[mTASK] β-Mg2P2O7 [C2/m]: calculated min. direct gap = 9.247 eV
[PET-OMat-S (machine-learned potential)] Chevrel-phase Mo3Te4: bulk modulus = 37 GPa
[MS-B86bl] InCu3S6 [No. 65]: density of electronic states g(E) within roughly 0.2 eV on either side of the Fermi level = 0.674 states/eV per atom
[mBEEF] Al4CN2O [No. 121]: calculated electronic band gap = 2.65 eV
[DFT-r2SCAN] Ga3In3AsN5 [No. 6]: electron effective mass m* = 0.08 m_e
[SevenNet-0 (machine-learned potential)] Na6Cs3SbAs2O12 [No. 23] (remark: without LO-TO splitting): highest phonon wavenumber at q = 0 (without LO–TO splitting) = 757 cm⁻¹
[DFT-r2SCAN] CdSr2O2I2 [No. 12]: calculated electronic band gap = 3.46 eV
[DFT-PBEsol] Al3InAsSb3 [No. 25], at the lattice parameters of InAl3PSb3: modulus of rigidity (Hill average) = 27.85 GPa, Hill Young's modulus EH = 72.63 GPa, Poisson's ratio from the Hill-averaged bulk and shear moduli = 0.304, longitudinal sound velocity vl (polycrystalline) = 4.578 km/s, polycrystalline shear wave velocity = 2.431 km/s
[rev-vdW-DF2] NbSe2 [No. 205]: ΔHf = -0.44 eV atom⁻¹
[DFT-r2SCAN] MoWP2As2 [No. 8]: ΔHf = -0.34 eV atom⁻¹
[PET-OMat-S (machine-learned potential)] RuCuSi2 [No. 123]: volume per atom = 13.0 Å^3/atom
[DFT-HSE06] ZrHf2N [No. 65]: ΔHf = -0.99 eV atom⁻¹
[DFT-r2SCAN] CdLiKO2 [No. 12]: ΔHf = -1.50 eV atom⁻¹
[DFT (LDA)] MnZrO3 [R3c]: maximum local spin moment = 4.168 μB
[DFT-PBEsol] CaCoSb2 [P4/nmm], at 4 GPa: magnetization M = 0.14 μB per atom
[DFT-PBEsol] Pd3Sn [Fm-3m], on the lattice of Ni3Sn: average distance from each atom to its closest neighbor = 2.532 Å, average distance from the Pd site to its 8 nearest neighbors = 2.532 Å